Pb2AlNaO6 (R3, #146), neutral antisite Na on the Al sublattice, vs. pure elements, 40 atoms/cell by LDA (remark: doubtful: it includes the strain energy of another functional's geometry) -> formation energy 8.69 eV
Ca3SiO (Imma), Pd substituting for Ca (10-fold site), 1 in 18 by r2SCAN+rVV10 -> substitution energy 2.07 eV
NiPdRhZr (Pmmm, #47), Au on the Rh site, site fraction 1/8 by PBEsol -> lattice constant a 3.839 Å, lattice constant b 3.841 Å, lattice constant c 3.943 Å, mean distance from the doped site to its 12 nearest neighbours 2.769 Å, change in volume per atom 0.733 %
CuNiSr2 (R3m, #160), (11-20)-oriented surface, thickness t = 4.2 Å by HSE06 -> work function 2.83 eV
IrCo2Ga (F-43m) by LDA -> density of states within about 0.4 eV of the Fermi level 1.228 states/eV per atom, spin polarisation near the Fermi level -60.91 %, largest spin moment on one atom 1.589 μB
Sr2IrN2 (I4/mmm) by HSEsol -> calculated band gap 0.00 eV
RhMnTe (F-43m, #216), (110)-oriented surface, thickness t = 4.3 Å by HSEsol -> net magnetic moment 1.36 μB per atom
BaSbAs2 (C2/m), neutral H interstitial, 32-atom cell by r2SCAN -> largest shift of a host atom 0.310 Å
germanium (P42/mnm, #136), (001)-oriented surface, 10.0 Å layer with hydrogen surface passivation by PET-MAD-S 1.6+D3(BJ) (machine-learned potential) -> surface energy relative to the bulk and H2 molecules 0.270 J/m²
Ta2NbFe9 (R-3m), neutral Fe vacancy (site 2 of 3), 36-atom cell, from the pure elements by SevenNet-0 (machine-learned potential) -> formation energy 1.06 eV
RbTe (P-62m, #189) by revTPSS (remark: doubtful: it includes the strain energy of another functional's geometry) -> formation energy -0.91 eV per atom
NiSrBaF6 (P3m1, #156) by LDA+U -> largest spin moment on one atom 1.724 μB
Co2BaF6 (P-31m, #162), Mn on the Co site, site fraction 1/6 by r2SCAN -> net spin moment of the cell 20 μB, largest spin moment on one atom 4.430 μB
karrooite (magnesium dititanate), vanadium on the Mg site, site fraction 1/6 by r2SCAN (remark: doubtful: differences from other cells or methods may come from unequal k-meshes, smearings or other settings) -> largest spin moment on one atom 1.581 μB
Ga2Si2O7 (P21/c, #14), (010)-oriented surface, thickness t = 4.7 Å by LDA (remark: doubtful: it includes the strain energy of another functional's geometry) -> surface energy 1.22 J/m²
ZnCd2NAs (P21/m, #11) by HSE06 -> calculated band gap 0.00 eV
Pb2GeTe2Se (C2/c, #15) by r2SCAN -> mean electron effective mass 0.14 electron masses
Hf3Se2 (I4/mmm, #139), free-standing 2D crystal, 3 layers thick by HSE06+D3(BJ) -> density of states within about 0.2 eV of the Fermi level 0.242 states/eV per atom
A15 V3Ge (Pm-3n, #223), Si on the vanadium site, site fraction 1/24 by HSE06 -> density of states within about 0.4 eV of the Fermi level 0.620 states/eV per atom
Ni2PdWGe2 (P4mm, #99), neutral antisite Ge on the Pd sublattice, simulation box of 24 atoms by HISS -> density of states within about 0.4 eV of the Fermi level 0.323 states/eV per atom
silver tetracyanoborate (P-43m, #215), Ru on the Ag site, site fraction 1/4 by AM05 -> calculated gap between filled and empty levels 1.344 eV
monocalcium aluminate (P21/m, #11), (010)-oriented surface, thickness t = 9.4 Å by HSE06 -> calculated smallest direct gap 5.348 eV
AlIrMo4Nb2 (Pm, #6), neutral antisite Ir on the Nb sublattice (site 1 of 2), simulation box of 32 atoms by HSE06 -> density of states within about 0.4 eV of the Fermi level 0.704 states/eV per atom
Ag2Pt3Ti (P2/m, #10) by r2SCAN+SOC -> density of states within about 0.4 eV of the Fermi level 0.428 states/eV per atom